orthorhombic HfOsSi (Ima2), r2SCAN-optimized geometry with lattice parameters c < a < b by HSE06 + Boltzmann transport with a constant mean free path (remark: not checked against measurements) → orbital magnetoresistance with the field perpendicular to the current (three-axis average, field × mean free path = 100 T nm) 1.8 %, orbital magnetoresistance with the field perpendicular to the current (three-axis average, field × mean free path = 1000 T nm) 39 %, orbital magnetoresistance with field parallel to current (average of three axes, B times mean free path = 100 T nm) 0.46 %, orbital magnetoresistance with field parallel to current (average of three axes, B times mean free path = 1000 T nm) 10 %
tetragonal PdBi₂, r²SCAN geometry by HSE06 + Boltzmann transport with a constant mean free path (remark: not checked against measurements; without dispersion, so weakly bound layers or chains may lie too far apart; the lattice has imaginary phonons at 295 K in one or more functionals) → orbital magnetoresistance with the field perpendicular to the current (three-axis average, field × mean free path = 100 T nm) 1.2 %, orbital magnetoresistance with the field perpendicular to the current (three-axis average, field × mean free path = 1000 T nm) 41 %, orbital magnetoresistance with field parallel to current (average of three axes, B times mean free path = 100 T nm) 0.63 %, orbital magnetoresistance with field parallel to current (average of three axes, B times mean free path = 1000 T nm) 19 %
tetragonal Na₂Ca₂Ta₃O₁₀ (I4/mmm), r²SCAN geometry by HSE06 + Boltzmann transport with a constant mean free path (remark: not checked against measurements) → orbital magnetoresistance with the field perpendicular to the current (three-axis average, field × mean free path = 100 T nm) 1.2 %, orbital magnetoresistance with the field perpendicular to the current (three-axis average, field × mean free path = 1000 T nm) 69 %, orbital magnetoresistance with field parallel to current (average of three axes, B times mean free path = 100 T nm) 1.2 %, orbital magnetoresistance with field parallel to current (average of three axes, B times mean free path = 1000 T nm) 13 %
MgCuSn (F-43m), r2SCAN structure by LAK + Boltzmann transport with a constant mean free path (remark: not checked against measurements) → orbital magnetoresistance with the field perpendicular to the current (three-axis average, field × mean free path = 100 T nm) 0.77 %, orbital magnetoresistance with the field perpendicular to the current (three-axis average, field × mean free path = 1000 T nm) 22 %, orbital magnetoresistance with field parallel to current (average of three axes, B times mean free path = 100 T nm) 0.79 %, orbital magnetoresistance with field parallel to current (average of three axes, B times mean free path = 1000 T nm) 18 %
hexagonal LuRh₃B₂ (P6/mmm), r²SCAN geometry by r2SCAN + Boltzmann transport with a constant mean free path (remark: not checked against measurements) → orbital magnetoresistance with the field perpendicular to the current (three-axis average, field × mean free path = 100 T nm) 1.5 %, orbital magnetoresistance with the field perpendicular to the current (three-axis average, field × mean free path = 1000 T nm) 48 %, orbital magnetoresistance with field parallel to current (average of three axes, B times mean free path = 100 T nm) 0.72 %, orbital magnetoresistance with field parallel to current (average of three axes, B times mean free path = 1000 T nm) 15 %
orthorhombic ZrSn₂ (Fddd), r²SCAN geometry, a < b < c setting by PBEsol + Boltzmann transport with a constant mean free path (remark: not checked against measurements) → orbital magnetoresistance with the field perpendicular to the current (three-axis average, field × mean free path = 100 T nm) 1.1 %, orbital magnetoresistance with the field perpendicular to the current (three-axis average, field × mean free path = 1000 T nm) 35 %, orbital magnetoresistance with field parallel to current (average of three axes, B times mean free path = 100 T nm) 0.46 %, orbital magnetoresistance with field parallel to current (average of three axes, B times mean free path = 1000 T nm) 13 %
Ca2Pd2Ga (C2/c), r2SCAN structure, axes b < c < a by r2SCAN + SOC + Boltzmann transport with a constant mean free path (remark: not checked against measurements) → orbital magnetoresistance with the field perpendicular to the current (three-axis average, field × mean free path = 100 T nm) 2.5 %, orbital magnetoresistance with the field perpendicular to the current (three-axis average, field × mean free path = 1000 T nm) 50 %, orbital magnetoresistance with field parallel to current (average of three axes, B times mean free path = 100 T nm) 1.2 %, orbital magnetoresistance with field parallel to current (average of three axes, B times mean free path = 1000 T nm) 25 %
tetragonal YB₂C₂ (P4/mbm), r²SCAN geometry by r2SCAN + SOC + Boltzmann transport with a constant mean free path (remark: not checked against measurements) → orbital magnetoresistance with the field perpendicular to the current (three-axis average, field × mean free path = 100 T nm) 2.1 %, orbital magnetoresistance with the field perpendicular to the current (three-axis average, field × mean free path = 1000 T nm) 39 %, orbital magnetoresistance with field parallel to current (average of three axes, B times mean free path = 100 T nm) 0.20 %, orbital magnetoresistance with field parallel to current (average of three axes, B times mean free path = 1000 T nm) 5.0 %